First-principles data

(11$\bar{2}$0)-oriented Cu$_3$Sn surface (P6$_3$/mmc, no. 194), slab thickness = 5.5 Å by r²SCAN -> average nearest-neighbour interatomic distance 2.452 Å, film thickness measured between the outermost atomic centers 4.132 Å, minimum interatomic distance 2.412 Å
CaPd2Sn (P63/mmc), (10-10) surface, 11.8 Å film by r²SCAN -> average nearest-neighbour interatomic distance 2.736 Å, film thickness measured between the outermost atomic centers 10.15 Å, minimum interatomic distance 2.628 Å
(010)-oriented AlCa$_2$O$_6$Ta surface (P2$_1$/c, no. 14), slab thickness = 5.4 Å by HSE06 -> average nearest-neighbour interatomic distance 1.913 Å, film thickness measured between the outermost atomic centers 4.814 Å, minimum interatomic distance 1.747 Å
(010)-oriented NaNiO$_2$ surface (P2$_1$/c, no. 14), slab thickness = 13.5 Å by HSE06 -> average nearest-neighbour interatomic distance 1.968 Å, film thickness measured between the outermost atomic centers 12.32 Å, minimum interatomic distance 1.831 Å
Co2Cu2Al (I4/mmm), (001) surface, 21.3 Å film by PBEsol -> average nearest-neighbour interatomic distance 2.431 Å, film thickness measured between the outermost atomic centers 19.89 Å, minimum interatomic distance 2.429 Å
(010)-oriented S$_3$Sc$_6$Se$_2$ surface (C2/m, no. 12), slab thickness = 5.5 Å by r²SCAN -> average nearest-neighbour interatomic distance 2.583 Å, film thickness measured between the outermost atomic centers 4.003 Å, minimum interatomic distance 2.509 Å
(110)-oriented Al$_3$NbRh$_2$ surface (P4/mmm, no. 123), slab thickness = 8.3 Å by r²SCAN -> average nearest-neighbour interatomic distance 2.558 Å, film thickness measured between the outermost atomic centers 6.440 Å, minimum interatomic distance 2.483 Å
GaInTe$_2$ (P3m1, no. 156), 2D form, 1 monolayer by HSE06+D3 -> average nearest-neighbour interatomic distance 2.690 Å, thickness between the outermost atoms 5.270 Å, lattice parameter a 4.189 Å
(010)-oriented Mg$_2$SSe$_4$Zn$_3$ surface (Cm, no. 8), slab thickness = 4.0 Å by HSE06 -> average nearest-neighbour interatomic distance 2.364 Å, film thickness measured between the outermost atomic centers 3.110 Å, minimum interatomic distance 2.283 Å
Ga$_2$Sc$_2$Zr, (101)-oriented film, film thickness ~12 Å, plane indexed on the ordered lattice, Al replacing the outermost Ga atoms by PBEsol -> average nearest-neighbour interatomic distance 2.749 Å, thickness between the outermost atoms 11.47 Å, shortest interatomic distance between a substituted site and the remainder of the film 2.581 Å
(11$\bar{2}$0)-oriented Pb$_3$Se$_4$Sn$_2$Te surface (R3m, no. 160), slab thickness = 4.3 Å by HSE06 -> average nearest-neighbour interatomic distance 2.806 Å, film thickness measured between the outermost atomic centers 2.204 Å, minimum interatomic distance 2.725 Å
(110)-oriented HfIr$_2$Mg surface (Fm$\bar{3}$m, no. 225), slab thickness = 8.9 Å by r²SCAN -> average nearest-neighbour interatomic distance 2.672 Å, film thickness measured between the outermost atomic centers 7.385 Å, minimum interatomic distance 2.620 Å